orthorhombic Ag4Ca2Ga3Zn (space group C222), gallium-site germanium (4-fold site), 1/9 substitution
functional: DFT-r2SCAN
substitution energy E_sub: 0.23 eV

C14 HfFe2 (space group P63/mmc), Ti substituting for Hf, 1 in 12
functional: PET-OMat-S (machine-learned potential)
substitution energy E_sub: 0.09 eV

tetragonal Hf4NiSi (space group P4/mcc), nickel-site copper, 1/4 substitution
functional: DFT-HSE06
remark: doubtful: it includes the strain energy of another functional's geometry
substitution energy E_sub: 0.86 eV

Sr2Pt3NiAl4 (space group C222), Hf substituting for Sr, 1 in 6
functional: r2SCAN+SOC
remark: doubtful: it includes the strain energy of another functional's geometry
substitution energy E_sub: 0.96 eV

cubic IrMoV2 (space group Fm-3m), iridium-site platinum, 1/8 substitution
functional: OFR2
remark: doubtful: it includes the strain energy of another functional's geometry
substitution energy E_sub: 0.40 eV

wolframite-type ScTaO4 (space group P2/c), Al substituting for Ta, 1 in 4
functional: MACE-MPA-0 (machine-learned potential)
substitution energy E_sub: 5.39 eV

orthorhombic barium digermanide, barium-site lanthanum (9-fold site), 1/16 substitution
functional: rMS-RPBEl
remark: doubtful: it includes the strain energy of another functional's geometry
substitution energy E_sub: 0.38 eV

As2Te3 (space group P-1), Bi substituting for As (3-fold site), 1 in 20
functional: PET-OMat-S+D3(BJ) (machine-learned potential)
substitution energy E_sub: -0.30 eV

In4HgSeTe2 (space group P2/m), Ga substituting for Hg, 1 in 4
functional: r2SCAN+SOC
substitution energy E_sub: 0.27 eV

Sc6In2O (space group Fm-3m), Pb substituting for In, 1 in 8
functional: r2SCAN+SOC
remark: doubtful: it includes the strain energy of another functional's geometry
substitution energy E_sub: 0.19 eV

tetragonal AlIr2NbSr (space group I-4m2), niobium-site zirconium, 1/5 substitution
functional: PET-OMAD-S (machine-learned potential)
substitution energy E_sub: -0.74 eV

trigonal InPd3Ti2 (space group P-3m1), palladium-site gold (next to 1 In, 6 Pd and 7 Ti), 1/18 substitution
functional: DFT-r2SCAN
substitution energy E_sub: 0.34 eV

orthorhombic magnesium tetraboride (space group Pnma), magnesium-site palladium, 1/8 substitution
functional: DFT-PBEsol
remark: doubtful
substitution energy E_sub: 1.88 eV

SnTiO3 (space group P-1), Pb substituting for Sn, 1 in 6
functional: DFT-PBEsol
remark: doubtful: it relaxed to a cell whose proportions differ from the given one's by over 8%
substitution energy E_sub: 0.07 eV

monoclinic Ba2LaO6Sb (space group C2/m), antimony-site germanium, 1/4 substitution
functional: DFT-PBEsol
substitution energy E_sub: 1.78 eV

Ga6N3P2As (space group C222), Se substituting for P, 1 in 4
functional: vdW-DF3-opt1
substitution energy E_sub: 0.51 eV